DFT results

DFT (PBE) run on Pb3C2Ge (space group P3m1), (11-20) surface, 6.0 Å film finished: work function = 3.59 eV
DFT (PBEsol) run on BaCaZr₂O₆ (space group Imm2) finished: volume = 13.7 Å³ per atom
DFT (PBE) run on NbWO₄ (space group Cmmm), (100) slab, 14.1 Å slab finished: surface energy = 1.24 J/m²
DFT (PBEsol) run on Ba₃ZrNb₂O₉ (space group P3̄m1) finished: density of states within about 0.4 eV of the Fermi level = 0.224 states/eV per atom
DFT (PBE) run on Zn₄Cd₄S₄Se₃Te (space group Pm) finished: energy of formation = -0.64 eV per atom
PET-MAD-S 1.6 (machine-learned potential) run on PtPdGe₂ (space group Pmn2₁), neutral point defect Va_Pt, pure-element reservoirs, 32-atom supercell finished: defect formation energy = 1.75 eV
HSEsol run on ordered Ga₀.₅Al₀.₅Sb (space group R3m), (112̄0) slab, 8.7 Å slab finished: ionization potential = 5.13 eV
DFT (PBEsol) run on ScInGa2O6 (space group P-3m1), neutral Sc interstitial, 30-atom cell (remark: doubtful) finished: net spin moment of the cell = 0.125 μB, largest spin moment on one atom = 0.017 μB